Simulation summary

melt-quenched amorphous InGaZnO₄ (quench rate 270 K/ps), O atom (bonded to 2 In and 1 Zn at 1.93 to 2.13 Å), melt-quench model no. 6, without defects; HSE06 on r²SCAN geometries (remark: such values missed their lab check; a learned potential made the glass); ¹⁷O quadrupolar coupling constant C_Q 3.86 MHz
SiHCl₃ + HCl → SiCl₄ + H₂ (gas-phase protonolysis); PBE0-D3(BJ)//ωB97X-D3(BJ); ΔH_r(T = 298 K) -73.8 kJ mol⁻¹